At the r²SCAN level, Cr2ZnBaO8 (No. 148) (at T = 300 K) shows a frequency ω at which the normalized cumulative κL reaches 50% of 48 cm⁻¹ and a frequency ω at which the normalized cumulative κL reaches 90% of 165 cm⁻¹.